HSE06 on r2SCAN geometries predicts that an O atom (bonded to 2 Ga and 1 Zn at 1.91 to 1.98 Å) in amorphous InGaZnO_x (In/Ga/Zn molar ratio 1/2/1) (defect-free, melt-quenched sample 1) (remark: such values missed their lab check; a learned potential made the glass) has a ¹⁷O NMR quadrupolar coupling parameter C_Q of 3.64 MHz.
HSE06 on r2SCAN geometries predicts that an O atom (bonded to 1 In and 3 Zn; 2.98 Å from the defect) at an O vacancy holding two H (charge +2; as one H on metal and a hydroxyl; the missing O was bonded to 4 Zn; nearest metals Zn at 2.0 Å, Zn at 2.3 Å, Zn at 2.3 Å, Zn at 2.3 Å and Zn at 3.5 Å) in amorphous InGaZnO_x (In/Ga/Zn molar ratio 1/1/4) (remark: such values missed their lab check; a learned potential made the glass) has a ¹⁷O NMR quadrupolar coupling parameter C_Q of 2.80 MHz.